compound & space group & theory & result \\
\hline
La$_{2}$ScVO$_{6}$ & P2$_{1}$/c & hybrid DFT (HSE06) & computed minimum direct band gap 2.96 eV \\
Li$_{2}$CaHfF$_{8}$ & I$\bar{4}$ & DFT (r2SCAN) & computed minimum direct band gap 7.86 eV; computed band gap with SOC 7.79 eV \\
FeNbTe3 & P21/m & hybrid DFT (HSE06) & computed minimum direct band gap 0.47 eV \\
ordered Sr$_{0.2}$Ca$_{0.8}$Te & I4/mmm & hybrid DFT (HSE06) & computed minimum direct band gap 2.37 eV; computed band gap with SOC 2.00 eV; computed lowest direct bandgap including spin-orbit interaction 2.06 eV \\
AgMoF6 & P-1 & hybrid DFT (HSE06) & computed minimum direct band gap 1.98 eV \\
Tl2Ni3PtSe6 & P-3m1 & hybrid DFT (HSE06) & computed minimum direct band gap 1.34 eV; computed band gap with SOC 0.87 eV; computed lowest direct bandgap including spin-orbit interaction 1.31 eV \\
C$_{14}$H$_{13}$NO$_{3}$S & P$\bar{1}$ & r²SCAN+rVV10 & computed minimum direct band gap 3.49 eV \\
MgVN$_{2}$ & P2/c & hybrid DFT (HSE06) & computed minimum direct band gap 1.63 eV \\
RbSeF$_{5}$ & Pnma & DFT (r2SCAN) & computed minimum direct band gap 5.17 eV \\
CaTiSb(PO4)3 & R3c & DFT (r2SCAN) & computed minimum direct band gap 2.60 eV; computed band gap with SOC 2.57 eV \\
Tl$_{3}$Np$_{2}$TiS$_{6}$ & C2/m & DFT (r2SCAN) & computed minimum direct band gap 0.39 eV; computed band gap with SOC 0.15 eV \\
TlPaTeO$_{6}$ & P$\bar{3}$1c & hybrid DFT (HSE06) & computed minimum direct band gap 3.41 eV; computed band gap with SOC 3.40 eV; computed lowest direct bandgap including spin-orbit interaction 3.40 eV \\